{"compound": "Ba3SiO", "space_group": "Imma", "system": "P = 6 GPa", "method": "r²SCAN", "remark": "without LO-TO splitting", "highest Γ-point phonon frequency [1/cm]": 367}
{"compound": "FrYSe2", "space_group": "R-3m", "method": "r²SCAN", "remark": "without LO-TO splitting", "highest Γ-point phonon frequency [1/cm]": 202}